Calculated properties

* GaAuTi$_4$C$_2$ (P$\bar{6}$m2): MS2 formation energy from the elements -0.76 eV/atom
* In$_3$GaP$_3$Bi (Pmm2): r²SCAN formation energy from the elements -0.24 eV/atom
* PdC$_2$ (Pa$\bar{3}$): SCAN+rVV10 formation energy from the elements 1.08 eV/atom
* NiCoSi$_2$ (Pmn2$_1$): MACE-MPA-0 (machine-learned potential) formation energy from the elements -0.54 eV/atom
* AgSc$_2$C (R$\bar{3}$m): r2SCAN+SOC formation energy from the elements -0.48 eV/atom
* InK$_2$CsCl$_6$ (R$\bar{3}$): PET-OMAD-S (machine-learned potential) formation energy from the elements -1.69 eV/atom
* LiYTe2 (P4/mmm): vdW-DF-cx formation energy from the elements -1.30 eV/atom
* MoVW$_2$ (Fm$\bar{3}$m): RPA@r2SCAN formation energy from the elements -0.07 eV/atom
* SrBa$_2$F$_6$ (Immm): GGA-PBEsol formation energy from the elements -3.91 eV/atom
* LaTeF (P$\bar{6}$m2): r²SCAN formation energy from the elements -3.09 eV/atom
* Ga$_2$CuAuTe$_2$Se$_2$ (C2): LDA formation energy from the elements -0.17 eV/atom
* MoSrSe$_4$ (I4$_1$/a): WC (remark: doubtful: it includes the strain energy of another functional's geometry) formation energy from the elements -0.71 eV/atom
* MoPt2Se4Te2 (C2/m): rVV10 formation energy from the elements -0.21 eV/atom
* RuTi$_3$ (Pm$\bar{3}$n): r²SCAN formation energy from the elements -0.28 eV/atom
* Mg2SrO3 (P-3m1): LDA formation energy from the elements -2.91 eV/atom
* Al$_4$In$_2$Sb$_3$As$_3$ (P3m1): LDA formation energy from the elements -0.18 eV/atom
* GaCd$_3$In$_2$Zn$_2$Sr$_2$ (C2): r2SCAN+rVV10 formation energy from the elements -0.34 eV/atom
* RhMn$_2$B$_2$ (Cmmm): GGA-PBEsol formation energy from the elements -0.38 eV/atom
* PbZnSn2Se4 (Pmmm): GGA-PBEsol formation energy from the elements -0.42 eV/atom
* Mn$_3$Nb$_2$Si (R$\bar{3}$m): GGA-PBEsol formation energy from the elements -0.44 eV/atom
* Nb$_2$Ta$_3$HfC$_6$ (P3m1): r²SCAN formation energy from the elements -0.80 eV/atom
* InKP$_2$S$_6$ (Imm2): r²SCAN formation energy from the elements -0.59 eV/atom
* CrNiF$_6$ (R$\bar{3}$): GGA-PBEsol formation energy from the elements -2.17 eV/atom
* AgAsCO (P21/m): TM (remark: doubtful: it includes the strain energy of another functional's geometry) formation energy from the elements 0.03 eV/atom
* AuIrTa (Imm2): SOGGA (remark: doubtful: it includes the strain energy of another functional's geometry) formation energy from the elements -0.35 eV/atom
* Zr3Te3SSe2 (Cm): r2SCAN+rVV10 formation energy from the elements -1.35 eV/atom
* CdCu$_4$Sc (F$\bar{4}$3m): LDA formation energy from the elements -0.27 eV/atom
* InSiTe$_3$ (P$\bar{3}$1m): r2SCAN+rVV10 formation energy from the elements -0.30 eV/atom
* VRbCl$_3$ (P6$_3$/mmc): r²SCAN (remark: not the ground state; doubtful: the run may have ended in a false, metastable or unconverged electronic or spin state) formation energy from the elements -1.91 eV/atom
* In$_2$AsBi (I$\bar{4}$2d): r2SCAN+SOC (remark: doubtful: it includes the strain energy of another functional's geometry) formation energy from the elements -0.21 eV/atom
* Y$_3$Si (Pm$\bar{3}$m): LDA formation energy from the elements -0.34 eV/atom
* CuRhZr$_4$ (Cmmm): WC formation energy from the elements -0.36 eV/atom